First-principles data

HSE06 on r2SCAN geometries predicts that an O atom (bonded to 2 In and 1 Ga; 3.34 Å from the defect) at interstitial H (charge -1; as H on metal; nearest metals Ga at 1.7 Å, In at 1.9 Å, Ga at 3.0 Å, Ga at 3.3 Å and In at 3.3 Å) in amorphous In-Ga oxide (In:Ga = 1:2) (remark: such values missed their lab check; a learned potential made the glass; usually not the lowest form at this charge) has a nuclear quadrupole coupling constant C_Q of ¹⁷O of 5.77 MHz.